DFT results

crystal & space group & theory & barrier height for polarisation switching, upper bound [meV per atom] & polar well depth ΔE per atom (upper bound) [meV per atom] & upper limit on the intrinsic ferroelectric switching field E_sw [MV/cm] & energy of the nonpolar reference structure relative to the polar phase [meV per atom] \\
\hline
AlSbO₄ & I4₁md & DFT (r2SCAN) & 343 & 244 & 133 & 244 \\